Calculated properties

According to PBEsol, In₂GeGa₂Te₅ (R3m, rhombohedral) has an electronic DOS in a window of about ±0.2 eV centered on the Fermi energy of 0.399 states/eV per atom.

According to PET-OMat-S+D3(BJ) (machine-learned potential), corundum-type In₂O₃ (+1% (0001) biaxial strain) has a strain energy of 2.372 meV per atom and an average in-plane stress (σxx + σyy)/2 (tensile > 0) of 2.923 GPa.

According to PBEsol, Sr₃HfTi₂O₉ (Cmmm, orthorhombic) has a hole eff. mass (directional harmonic avg.) of 1.215 m_0.

In experiments on unstrained Na2MoO4 (Fd-3m), the static permittivity is 4.1 (ceramic, microwave, 13.394 GHz). At the PBE level, Na₂MoO₄ (Fd3̄m, cubic) ((111) in-plane biaxial strain of +1.5%, no out-of-plane cell relaxation) shows a total (electronic + ionic) dielectric constant of 7.

At the PBE level, Li₄Nb₃Mn₃Te₂O₁₆ (Cm, monoclinic) (remark: not the ground state; doubtful) shows a me* of 2.15 m_0.

According to r²SCAN, 2H-GeC (wurtzite-type initial configuration) has a total energy with respect to the P63mc structure of 4.00 meV per atom.

At the PET-OMat-S (machine-learned potential) level, NiFe₂ (I4/mmm, tetragonal) shows a cell volume per atom of 11 Å³ per atom.

According to r²SCAN, Ba₂SrSn₃O₉ (P4/mmm, tetragonal) (remark: doubtful: it includes the strain energy of another functional's geometry) has a formation energy from the elements of -2.5 eV per atom.